[r²SCAN shifted to the HSE06 gap] Li4RhF7 (space group F-43m): RI (long-wavelength limit) = 1.45, ion-clamped dielectric constant = 2.10, index of refraction n for 589 nm light = 1.46, reciprocal dispersive power = 59, threshold energy for direct absorption of 1 per micrometer = 4.79 eV, calculated onset–gap separation (E_onset − E_gap) = 0.49 eV
[r²SCAN+rVV10 shifted to the HSE06 gap] C15H9ClN4O (space group P-1): RI (long-wavelength limit) = 1.97, ion-clamped dielectric constant = 3.86, index of refraction n for 589 nm light = 2.20, long-wavelength birefringence = 0.827, birefringence at 589 nm = 1.285, threshold energy for direct absorption of 1 per micrometer = 2.71 eV
[r²SCAN shifted to the HSE06 gap] ZnGaAlSe4 (space group I-4): RI (long-wavelength limit) = 2.48, ion-clamped dielectric constant = 6.14, index of refraction n for 589 nm light = 2.64, long-wavelength birefringence = 0.015, birefringence at 589 nm = 0.011, threshold energy for direct absorption of 1 per micrometer = 2.60 eV
[r²SCAN+rVV10 shifted to the HSE06 gap] CH6N6O5 (space group P-1): RI (long-wavelength limit) = 1.73, ion-clamped dielectric constant = 2.98, index of refraction n for 589 nm light = 1.76, long-wavelength birefringence = 0.331, birefringence at 589 nm = 0.367, reciprocal dispersive power = 29
[r²SCAN shifted to the HSE06 gap] Li2ZnRhF8 (space group Cmmm): RI (long-wavelength limit) = 1.66, ion-clamped dielectric constant = 2.75, index of refraction n for 589 nm light = 1.76, long-wavelength birefringence = 0.101, birefringence at 589 nm = 0.135, threshold energy for direct absorption of 1 per micrometer = 2.21 eV
[r²SCAN+rVV10 shifted to the HSE06 gap] Tl2AgCuI4 (space group I-42m): RI (long-wavelength limit) = 2.51, ion-clamped dielectric constant = 6.32, index of refraction n for 589 nm light = 2.76, long-wavelength birefringence = 0.065, birefringence at 589 nm = 0.065, threshold energy for direct absorption of 1 per micrometer = 2.15 eV
[r²SCAN shifted to the HSE06 gap] Na3Ce2ScS6 (space group C2/m): RI (long-wavelength limit) = 2.10, ion-clamped dielectric constant = 4.39, index of refraction n for 589 nm light = 2.17, long-wavelength birefringence = 0.122, birefringence at 589 nm = 0.146, reciprocal dispersive power = 18
[r²SCAN+rVV10 shifted to the HSE06 gap] CsPCl6 (space group R-3m): RI (long-wavelength limit) = 1.77, ion-clamped dielectric constant = 3.14, index of refraction n for 589 nm light = 1.81, long-wavelength birefringence = 0.013, birefringence at 589 nm = 0.019, reciprocal dispersive power = 29
[r²SCAN shifted to the HSE06 gap] type-IV clathrate elemental silicon: RI (long-wavelength limit) = 3.07, ion-clamped dielectric constant = 9.40, index of refraction n for 589 nm light = 3.45, long-wavelength birefringence = 0.027, birefringence at 589 nm = 0.042, threshold energy for direct absorption of 1 per micrometer = 2.39 eV; vs measured: Si (Fd-3m): electronic permittivity = 11.7 (from n squared); Si (phase not stated): refractive index = 3.418 (single crystal, at 299792 nm, at 1 THz, float-zone, high resistivity)
[r²SCAN+U shifted to the HSE06 gap] Ra2La2NiW2O12 (space group R-3m): RI (long-wavelength limit) = 2.16, ion-clamped dielectric constant = 4.66, index of refraction n for 589 nm light = 2.22, long-wavelength birefringence = 0.062, birefringence at 589 nm = 0.071, reciprocal dispersive power = 28
[r²SCAN+rVV10 shifted to the HSE06 gap] Na2CdGeSe4 (space group C2): RI (long-wavelength limit) = 2.37, ion-clamped dielectric constant = 5.61, index of refraction n for 589 nm light = 2.56, long-wavelength birefringence = 0.198, birefringence at 589 nm = 0.206, threshold energy for direct absorption of 1 per micrometer = 2.58 eV
[r²SCAN+U shifted to the HSE06 gap] NaMoF4 (space group P21/c): RI (long-wavelength limit) = 1.54, ion-clamped dielectric constant = 2.36, index of refraction n for 589 nm light = 1.55, long-wavelength birefringence = 0.024, birefringence at 589 nm = 0.024, reciprocal dispersive power = 48